First-principles data

Formula  Space group  Method  Calculated band gap E_g [eV]
InAl3BN5  P21  HSE06  4.46
Cu4 Pd2 Pt1  P-1, No. 2  r²SCAN  0.00